Simulation summary

[r2SCAN-D4/SMD//B3LYP-D4] aqueous cleavage of the Ge-Ge bond of Ge(GeH3)(OH)2-GeH3 (a cluster model of germanium) by F⁻ with NH4⁺, 3 further explicit waters, etchant at 1 mol/L, its parts already together, an alternative to the lowest path found, direct path with no adduct (remark: this method missed its lab check; ωB97M-V's barriers for Ge and SiGe are far above those from measured etch rates): Gibbs energy barrier at 25 °C (largest rise from the reactants or any minimum reached first) = 109.7 kJ/mol
[PBE0-D3(BJ)/SMD//B3LYP-D4] HF-mediated Y–O bond scission in the Y2O3 model cluster YCl2(H2O)-OY(OH)2(H2O) in water, 3 further explicit waters, etchant at 1 mol/L, an alternative to the lowest path found, a path on which the metal first binds the new group (remark: this method missed its lab check; the metal has fewer neighbors than in many solids, so may react far more easily than its film; the metal may hold too few waters; ωB97M-V's barriers on metals are below measured ones; forms with a further bridge, which can be much lower, were left out): Gibbs energy barrier at 25 °C (largest rise from the reactants or any minimum reached first) = 39.4 kJ/mol
[LC-ωPBE-D3(BJ)/SMD//B3LYP-D4] the aqueous oxidation of the Si-Si bond of SiH(OSiH3)2-SiH3 (a cluster model of silicon's native oxide) by HO2⁻, 3 further explicit waters, etchant at 1 mol/L, multistep oxidation (remark: this method missed its lab check): Gibbs energy barrier at 25 °C (largest rise from the reactants or any minimum reached first) = 51.0 kJ/mol, log10 of the Eyring rate per bond in s⁻¹ (25 °C, 1 mol/L of etchant) = 3.9
[LC-ωPBE-D3(BJ)/SMD//B3LYP-D4] rupture of the Si–O bond of the HSQ model compound SiH(OH)2–OSiH3 by the combined action of HF and H3O⁺ in aqueous media, 3 further explicit waters, etchant at 1 mol/L, its parts already together, associative path (remark: this method missed its lab check): Gibbs energy barrier at 25 °C (largest rise from the reactants or any minimum reached first) = 64.6 kJ/mol, log10 of the Eyring rate per bond in s⁻¹ (25 °C, 1 mol/L of preassociated etchant) = 1.5